Simulation summary

| Compound | Space group | Case | Functional | Result |
|---|---|---|---|---|
| NpPd8 | I4/mmm | (211) surface | r²SCAN | workfunction 4.3 eV |
| PrRhIn2 (010) | No. 63 | - | r²SCAN | workfunction 3.1 eV |
| TiPdAu2 | Pmmn | (021) surface | r²SCAN | workfunction 4.7 eV |
| MgBe2S3 | Cc | Au on Mg's site | the study of a defect (r2SCAN, against HSE06's band edges) | ΔE_f of the defect at midgap under optimal growth conditions for its formation 0.64 eV |